Simulation summary

[HSE06 on r2SCAN+rVV10 geometries] wurtzite Al₀.₇₅Sc₀.₂₅N doped with 12.5% Gd on the cation sites, stress-free, single Al₃₀Sc₁₂Gd₆N₄₈ special quasirandom structure, collective polarization reversal through the hexagonal-BN-like intermediate (remark: not checked against measurements): polarization switching barrier = 134.0 meV per formula unit
[r2SCAN+rVV10] polar orthorhombic (Pca21) HfO2 with Sr on 3.12% of the cation sites and compensating vacancies on 1.56% of the O sites, (001) film at +1% biaxial strain, one quasi-random Hf31SrO63 cell, uniform polarization reversal with the polar and spacer layers swapping roles (remark: not checked against measurements): polarization switching barrier = 38.3 meV per formula unit, ΔE between final and initial polarization states, E_final − E_initial, with dopants kept on their original sites = 17.8 meV per formula unit, Ps along c (ΔP/2) = 46.3 μC cm⁻²
[HSE06 on r2SCAN+rVV10 geometries] Y,Ga-codoped polar orthorhombic (Pca2_1) Hf₀.₅Zr₀.₅O₂ with Y on 3.12% and Ga on 3.12% of the cation sites and compensating vacancies on 1.56% of the O sites, σ = 0, one Hf₁₅Zr₁₅YGaO₆₃ SQS supercell, coherent polarization reversal with polar/spacer layer exchange (remark: not checked against measurements; the band's highest image may be no saddle; may be too low, as this method's own top may lie elsewhere; another path to the same state is lower): polarization switching barrier = 50.3 meV per formula unit
[PBEsol] polar orthorhombic (Pca21) ZrO2 with Al on 6.25% of the cation sites and compensating vacancies on 1.56% of the O sites, stress-free, one quasi-random Zr30Al2O63 cell, lowest unconstrained path found for polarization reversal in 32 formula units (remark: not checked against measurements): polarization switching barrier = 24.4 meV per formula unit